We ran DFT (r2SCAN) on hexagonal Ni4TmB (P6/mmm) (remark: 4f moments left out) and found that its magnetization M is 0.00 μ_B/atom. As measured, Ni4TmB (phase not stated) has a saturation moment per atom of 0.75 μB (1.5 K, at 9 T). When orthorhombic BiCs7Te (Amm2) is calculated with r2SCAN+rVV10, the ΔEf is -0.60 eV/atom. We ran DFT (r2SCAN) on beta-Y2Si2O7 (C2/m) and found that its Wulff-shape surface energy Σγ_hkl A_hkl/ΣA_hkl is 1.30 J/m^2, its area fraction of the dominant facet family in the Wulff shape is 40 %, its flatness of the Wulff construction is 1.24, its elongation of the Wulff shape is 1.2, its Wadell sphericity of the Wulff polyhedron is 0.91 and its formation energy at a particle size of 5 nm is -3.365 eV/atom. We ran DFT (r2SCAN) on tetragonal Mg2Y (P4/nmm) and found that its D_calc is 2.91 g/cm^3, its signed distance to the hull of all other phases (positive above) is 63 meV/atom, its atomisation energy per atom is 2.56 eV/atom and its density of states at the Fermi level is 0.49 per eV per atom. We ran PET-MAD, by classical dynamics on Na3LaH2O2 (R-3m) (element: Na, temperature: 600, vacancies: 2) and found that its activation energy of sodium self-diffusion with 2% vacancies on the sodium sublattice from molecular dynamics with a universal machine-learning interatomic potential is 0.40 eV. When Cu/Co1/Ni3/Co1/Rh1/Zn1 at +2% strain is calculated with spin-polarised PBEsol, the work function W is 4.60 eV. When trigonal CdHg2Ag2 (P-3m1) is calculated with r2SCAN+rVV10, the magnetization M is 0.00 μ_B/atom. We ran r2SCAN+D4 on monoclinic ThO4Te (P21/c) and found that its area-normalized exfoliation energy is 29.9 meV Å⁻². We ran r2SCAN+rVV10, against HSE06's band edges on phosphorus incorporated on the sulfur sublattice (P_S) in orthorhombic InLuS3 (Cmc21) and found that its donor transition level below the conduction band minimum is 2.21 eV, its acceptor level position above Ev is 1.19 eV and its deepest defect transition level, from the nearer of the VBM and CBM is 1.19 eV. We ran r2SCAN+rVV10 on monoclinic HfSiS4 (001) (C2/m) and found that its VBM depth below vacuum is 6.89 eV. When cubic Be4P6N12Se (100) (I-43m) is calculated with DFT (r2SCAN), the work function Φ is 6.30 eV. When orthorhombic Mo5P4S (Amm2) is calculated with DFT (r2SCAN), the theoretical energy gap is 0.00 eV.